ZrNbC2 (R-3m), (11-20) surface, 9.6 Å film by DFT (PBEsol) -> mean density of states in a window of roughly ±0.2 eV centred on EF 0.373 states/eV per atom